Calculated properties

HSE06 gives In_Hf point defect close to the interface of amorphous HfO2 on amorphous In3GaZn2O8 (2.1 Å deep in the a-HfO2 layer measured from interface 2, bonded to 7 O) (remark: one site in one model; involves a charge at which the stack's own anions bond to each other; this method missed its lab check) an ε(+1/-1) − E_VBM, a-In3GaZn2O8 of 1.22 eV, a thermodynamic transition level (+1/-1), energy below the conduction band minimum of amorphous In3GaZn2O8 of 1.04 eV, an ε(+1/-1) − E_VBM, a-HfO2 of 1.16 eV and a thermodynamic transition level (+1/-1), energy below the conduction band minimum of amorphous HfO2 of 4.39 eV.

r2SCAN gives an O vacancy plus added NH near the interface between amorphous Al2O3 and the amorphous In3GaZn2O8 beneath it (distance from interface 1 into the amorphous In3GaZn2O8: 0.4 Å) (remark: one site in one model; a metastable level in HSE06; the glass itself may hold the carrier; its depth differs with its charge; the same calculation in HSE06 missed its lab check) an ε(+2/+1) − E_VBM, a-In3GaZn2O8 of 0.89 eV.